formula	space group	theory	result	measured
ZrV5N6	P-3m1	PET-OMAD-S (machine-learned potential)	arithmetic mean of the Voigt and Reuss shear moduli 122.1 GPa; isotropic Young's modulus in the Voigt–Reuss–Hill (VRH) scheme 321.5 GPa; elastic constant C11 435.6 GPa; elastic constant C12 188.9 GPa; elastic constant C13 245.5 GPa; elastic constant C33 396.1 GPa	-
SrCd2O3	Immm	PBEsol	arithmetic mean of the Voigt and Reuss shear moduli 38.04 GPa; isotropic Young's modulus in the Voigt–Reuss–Hill (VRH) scheme 101.8 GPa; Poisson's ratio from the Hill-averaged bulk and shear moduli 0.337; aggregate compressional wave velocity VP 4.806 km/s; isotropic aggregate VS 2.381 km/s; θD^el 323.6 K	-
YVO4	P4/nbm	r2SCAN	arithmetic mean of the Voigt and Reuss shear moduli 63.70 GPa; isotropic Young's modulus in the Voigt–Reuss–Hill (VRH) scheme 167.8 GPa; total energy with respect to the I41/amd structure 74.90 meV atom⁻¹; Poisson's ratio from the Hill-averaged bulk and shear moduli 0.317; aggregate compressional wave velocity VP 7.021 km/s	YVO4 (I41/amd): Young's modulus 133 GPa, Poisson's ratio 0.33 (single crystal, Nd-doped)
VTa3CN3	P3m1	SevenNet-l3i5 (machine-learned potential)	arithmetic mean of the Voigt and Reuss shear moduli 144.4 GPa; isotropic Young's modulus in the Voigt–Reuss–Hill (VRH) scheme 377.7 GPa; elastic constant C11 512.9 GPa; elastic constant C12 244.5 GPa; elastic constant C13 171.8 GPa; elastic constant C33 757.9 GPa	-